With PET-OMat-S (machine-learned potential), we obtain for Ag2 Si1 Te4 Zn1 (I-4) a bulk modulus B of 41 GPa.
Calculations on infinite-layer YNiO2 with HISS (remark: doubtful) yield a bulk modulus B of 176 GPa.